Compound; Space group; Method; Remark; Calculated band gap [eV]; experiment
sodium iron germanide NaFe4Ge2; No. 136; DFT-r2SCAN; -; 0.0; -
GeO3Zn ilmenite; -; DFT-HSE06; -; 4.4; -
aluminum tin sulfide Al2SnS4; No. 79; DFT-HSE06; -; 2.8; -
ordered Hg0.5Zn0.5Te; No. 115; DFT-HSE06; -; 1.0; -
mercury beryllium selenide Hg3BeSe4; No. 121; DFT-HSE06; -; 0.8; -
potassium radium barium oxide K2Ra2BaO4; No. 166; DFT-HSE06; -; 3.4; -
Ba12F19H5; No. 111; DFT-HSE06; -; 4.4; -
lead oxide PbO2; No. 164; HSE06 with spin-orbit coupling; -; 1.6; PbO2 (β, P42/mnm): optical gap = 1.7 eV
strontium palladium selenide SrPdSe; No. 139; DFT-HSE06; -; 0.7; -
gamma-O2Te; -; DFT-HSE06; -; 4.2; O2Te (P41212): optical gap = 3.5 eV
BaCeO5; No. 47; DFT-r2SCAN; -; 1.2; -
dysprosium gallium oxide Dy3GaO6; No. 36; DFT-r2SCAN; 4f levels left out; 4.3; -